First-principles data

Task: estimate the r²SCAN result for Ca3Au2Ga [P4/mmm].
Answer: mean Bader charge (Ca) 1.36 e, mean Bader charge (Au) -1.40 e and mean Bader charge (Ga) -1.28 e

Task: estimate the r2SCAN+U+rVV10 result for BaMnBr6 [C2/c].
Answer: mean Bader charge (Ba) 1.57 e, mean Bader charge (Mn) 1.43 e and mean Bader charge (Br) -0.50 e

Task: estimate the r2SCAN+rVV10 result for Fr2Pt3S4 [Fmmm].
Answer: mean Bader charge (Fr) 0.83 e, mean Bader charge (Pt) 0.15 e and mean Bader charge (S) -0.53 e

Task: estimate the r²SCAN result for GeVS2 [P63/mmc].
Answer: mean Bader charge (Ge) 0.34 e, mean Bader charge (V) 1.42 e and mean Bader charge (S) -0.88 e

Task: estimate the r²SCAN result for Ra2PtH6 [Cmce].
Answer: mean Bader charge (Ra) 1.52 e, mean Bader charge (Pt) -0.28 e and mean Bader charge (H) -0.46 e

Q: What does r²SCAN give for La2ZnGa [P4/mmm]?
A: The mean Bader charge (La) is 1.18 e, the mean Bader charge (Zn) is -1.06 e and the mean Bader charge (Ga) is -1.29 e.

Task: estimate the r²SCAN result for PdAu3Ga2 [C2/m].
Answer: mean Bader charge (Pd) -0.46 e, mean Bader charge (Au) -0.25 e and mean Bader charge (Ga) 0.61 e

Task: estimate the r²SCAN result for Cu2AuPSe4 [I-42m].
Answer: mean Bader charge (Cu) 0.44 e, mean Bader charge (Au) 0.06 e, mean Bader charge (P) 0.44 e and mean Bader charge (Se) -0.34 e

Task: estimate the r²SCAN result for Ag14AlSi [Amm2].
Answer: mean Bader charge (Ag) -0.06 e, mean Bader charge (Al) 1.04 e and mean Bader charge (Si) -0.18 e

Task: estimate the r²SCAN result for NaLi2CuF6 [R3].
Answer: mean Bader charge (Na) 0.90 e, mean Bader charge (Li) 0.92 e, mean Bader charge (Cu) 1.75 e and mean Bader charge (F) -0.75 e

Q: What does r²SCAN give for La3Cu3Zn [Cmcm]?
A: The mean Bader charge (La) is 1.10 e, the mean Bader charge (Cu) is -0.88 e and the mean Bader charge (Zn) is -0.66 e.

Q: What does r²SCAN give for Ca3Ru4Si4 [I-43m]?
A: The mean Bader charge (Ca) is 1.40 e, the mean Bader charge (Ru) is -1.21 e and the mean Bader charge (Si) is 0.16 e.

Q: What does r²SCAN give for RhSi64 [P-43m]?
A: The mean Bader charge (Rh) is -0.53 e and the mean Bader charge (Si) is 0.01 e.

Task: estimate the r2SCAN+rVV10 result for NbI4 [Cmc21].
Answer: mean Bader charge (Nb) 1.56 e and mean Bader charge (I) -0.39 e

Q: What does r²SCAN give for Rb2NaInF6 [Fm-3m]?
A: The mean Bader charge (Rb) is 0.91 e, the mean Bader charge (Na) is 0.90 e, the mean Bader charge (In) is 2.16 e and the mean Bader charge (F) is -0.81 e.

Q: What does r2SCAN+rVV10 give for C14H14Mn2N2O16P2 [P-1]?
A: The mean Bader charge (N) is -1.38 e, the mean Bader charge (H) is 0.36 e, the mean Bader charge (Mn) is 1.60 e, the mean Bader charge (C) is 0.65 e, the mean Bader charge (P) is 3.88 e and the mean Bader charge (O) is -1.39 e.